Computed values

With DFT (PBEsol), we obtain for NaNO2 (space group Imm2) (-0.8% uniaxial strain along [001]) an energy relative to the unstrained cell of 0.279 meV/atom and a uniaxial stress, positive in tension of -0.511 GPa.
With DFT-LDA, we obtain for trigonal ordered MoSe$_{0.25}$Te$_{1.75}$ (space group P3m1, No. 156) (+1% [1$\bar{1}$00] uniaxial strain, lateral dimensions fixed) (remark: doubtful: the gap is so narrow that the bands may be inverted) a hole mass (harmonic mean over directions) of 1.152 m_e.
Calculations on Co2PtNi (space group C2/m) (+3.6% biaxial strain in the (001) plane, other dimensions held) with DFT (PBE) yield a net moment of 1.14 μB per atom.
With MACE-MPA-0 (machine-learned potential), we obtain for CoPdGeSi (space group Pmn21) an energy of formation of -0.38 eV per atom.